1. CdTe, Pb on the Cd site, total magnetic moment 1 μB for q = +1 and 0 μB for q = 0: HISS ΔQ (+1/0) 3.21 amu^½ Å, largest atomic displacement between the +1 and 0 charge states 0.11 Å
2. V2AlC (No. 194), MAX phase, [2-1-10] uniaxial tension, transverse stresses relaxed: r2SCAN (remark: run without spin, though a magnetic state lies lower at the highest stress) transverse strain along [0001] at 15% tensile strain -4.2 %, transverse strain along [0001] at 17.5% tensile strain -5.1 %
3. H_i near the a-Y2O3/a-SiO2 interface, within amorphous Y2O3, 3.7 Å off interface 1, attached to 1 O in charge state q = +1, to 3 Y in charge state q = -1: HSE06 (remark: one site in one model; a metastable level; includes a wider rearrangement of the stack; the H stays a proton, with its electrons on the stack's own atoms; its depth differs with its charge; this method missed its lab check) (0/-1) charge transition level above the a-SiO2 VBM 3.12 eV, separation between the amorphous SiO2 conduction-band edge and the 0/-1 trap level, E_C − E_t 4.35 eV
4. AlN, vacancy-Ga pair (Va_{N}–Ga_{Al}), charge +2, spin 1/2, about Cs symmetry, nucleus: N with 4 Al at 1.84 to 1.92 Å, 3.71 Å from the atom with the most spin, mean of 2 alike: DD-PBE0 on HSE06 geometries isotropic ¹⁴N hfcc 4.77 MHz, ¹⁴N anisotropic hyperfine constant b (A∥ = a + 2b) 1.58 MHz, e²Qq/h (¹⁴N) 0.45 MHz, Voronoi atomic spin population ρ 0.029 electrons
5. Si0.5Ge0.5(100), with OH on each dimer's Si and H on its Ge, on alternate sides of the row, band of the Ge-H stretch of GeH bonded to three Si (one mode per cell) at the reacting site after the step O-H* + HfCl4 → O-HfCl3* + HCl, 1.2 nm² cell: rev-vdW-DF2 (remark: not checked against measurements; one random arrangement of the alloy; the product may have lower forms) IR intensity per cell with the field normal to the surface 13 km/mol
6. formation of AlH(CH2)(CH3) and HF from AlH(CH3)2 and a free F atom via gas-phase abstraction: transition-state theory with Eckart tunneling on ωB97M-V//ωB97X-D3(BJ) (remark: in ωB97M-V at 300 °C it's limited by collisions, so only an upper bound; overstated, as the saddle lies below the reactants; the pair may be trapped as a complex) log₁₀[k_∞(100 °C)/(cm³ molec⁻¹ s⁻¹)] -9.2, log₁₀[k_∞(200 °C)/(cm³ molec⁻¹ s⁻¹)] -9.2, log₁₀[k_∞(300 °C)/(cm³ molec⁻¹ s⁻¹)] -9.1, log₁₀[k_∞(400 °C)/(cm³ molec⁻¹ s⁻¹)] -9.1
7. hydroxyl-covered monoclinic ZrO2(-111) with a bridging OH density of 4.5 × 10¹⁴ cm⁻², surface O atom (bonded to 3 Zr, and to Zr of the adsorbate; 1.0 Å below the adsorbate-free surface's top heavy atom) beside the adsorbed product of the step O-Zr(C5H5)(NMe2)2* → O-ZrH(C5H5)(NMe2)* + MeN=CH2 (earlier: ZrCp(NMe2)3 binds at O-H and loses NMe2 as HNMe2), surface coverage 0.75 nm⁻²: HSE06 ΔSCF on r2SCAN+rVV10 geometries (remark: its lab check passed, but had no case like this; the product may have lower forms) O 1s core ionization energy (relative to the vacuum level of the surface with no adsorbate, calibrated using one experimental peak) 534.66 eV, ΔBE(O 1s) vs. the substrate peak 0.02 eV
8. reaction AlH(MeCp)* → Al(MeCp)* + H* on Al-terminated D023-ZrAl3(110): RPBE//rev-vdW-DF2 activation barrier relative to the adsorbed reactant 0.09 eV
9. reaction HfCl4(g) + Si2Cl6(g) → Hf(SiCl3)Cl3(g) + SiCl4(g): transition-state theory with Eckart tunneling on ωB97M-V//ωB97X-D3(BJ) (remark: not checked against measurements) log₁₀[k_∞(100 °C)/(cm³ molec⁻¹ s⁻¹)] -41.0, log₁₀[k_∞(200 °C)/(cm³ molec⁻¹ s⁻¹)] -35.5, log₁₀[k_∞(300 °C)/(cm³ molec⁻¹ s⁻¹)] -31.9, log₁₀[k_∞(400 °C)/(cm³ molec⁻¹ s⁻¹)] -29.4
10. Pca2₁ Hf0.5Zr0.5O2:N (3.12% anion-site substitution, 1.56% of O sites vacant for charge compensation), film orientation (111), biaxial strain -2%, alloy model: one Hf16Zr16O61N2 SQS, domain state: single, tensor axes: 1 = long axis, 3 = P direction from the fluorite reference: LDA (remark: not checked against measurements) e33 -1.67 C m⁻², e31 -0.67 C m⁻², e32 -1.49 C m⁻², e15 -0.02 C m⁻², e24 0.81 C m⁻²
11. the first transition state in the aqueous cleavage of the Si-Si bond of Si(OH)3-Si(SiH3)3 (a cluster model of silicon) by OH⁻, 3 further explicit waters, etchant at 1 mol/L, associative path; at this point: Si-O forms and H transfer: B3LYP-D4/C-PCM distance between the central Si and the leaving Si 2.342 Å, abs(ν_imag) 190 cm^-1, Si-O distance (forming bond) 2.355 Å, attack angle relative to the bond to the leaving group 82 degrees
12. initially bare ZrN(100), after adsorbing 9.5 I per nm², removal of one surface atom as ZrI4(g), 0.84 nm² cell: RPBE//r2SCAN+rVV10 (remark: not checked against measurements; an upper bound) E_removal (easiest site found, any ligands from the surface) -4.23 eV